| Formula | Space group | Case | Theory | Remark | Result |
|---|---|---|---|---|---|
| the product complex of the gas-phase ligand exchange WOCl4 + AlH3 → WH(O)Cl3 + AlH2Cl | - | singlet | ωB97X-D3(BJ) | - | Cl-Al Mayer bond order (extra bond between the reactants) 0.66; net charge of the first reactant fragment from Hirshfeld population analysis -0.05 e |
| YRh5 | P6/mmm | r2SCAN structure | PBEsol + Boltzmann transport with a constant mean free path | the same calculation in r2SCAN missed its lab check | apparent carrier concentration from the magnitude of the mean Hall coefficient at 295 K 8.62 ×10²² cm⁻³; μH(295 K) per nm of mean free path 1.01 cm²/Vs |